First-principles data

rev-vdW-DF2 gives the reaction Sc(Me-amd)Cp2* → Sc(CH3NC(CH3)NCH2)Cp2* + H* on Sc/Si-terminated ScSi(010) (axes c < a < b) (Me-amd: N,N'-dimethylacetamidinate) (remark: this method missed its lab check; an adsorbate's ring lies on the surface, and has nearly left its metal; further bonds break past the saddle) a forward barrier E$_a$,fwd, referenced to the adsorbed reactant of 1.04 eV.
RPBE//rev-vdW-DF2 gives the reaction Ru(acac)(CO)* → Ru(CO)* + acac* on Al/Ru-terminated RuAl(110) (acac: acetylacetonate) (remark: the saddle has no imaginary mode on a rigid slab) a forward barrier E$_a$,fwd, referenced to the adsorbed reactant of 0.71 eV.
r2SCAN+rVV10//rev-vdW-DF2 predicts that the reaction AlH(hfac)* → Al(hfac)* + H* on Cu(111) (hfac: hexafluoroacetylacetonate) (remark: the same calculation in rev-vdW-DF2 missed its lab check) has a forward barrier E$_a$,fwd, referenced to the adsorbed reactant of 0.19 eV.
rev-vdW-DF2 predicts that the reaction Cu(dmap)2* → Cu(dmap)* + dmap* on Al-terminated θ-CuAl2(001) precovered with 5.5 C2H5 per nm² (1.83 nm² cell, dmap: 1-dimethylamino-2-propoxide) (remark: this method missed its lab check on clean surfaces' barriers; the surface itself rearranges; the layer rearranges into a higher form than its reference, and a lower one may exist; an adsorbed state may be short-lived; it may split as it lands) has a forward barrier E$_a$,fwd, referenced to the adsorbed reactant of 0.54 eV.